| Formula | Space group | Case | Method | ΔE_ads of undissociated N2 at the RPBE level [eV] |
|---|---|---|---|---|
| NbSi | Cmcm | (010) slab | RPBE | -0.63 |
| YFe2B2 | I4/mmm | (001) surface | RPBE | -0.41 |
| CrB-type YGe | - | (010) slab | RPBE | -0.44 |
| IrRu2 | Cmcm | (001) slab | RPBE | -0.37 |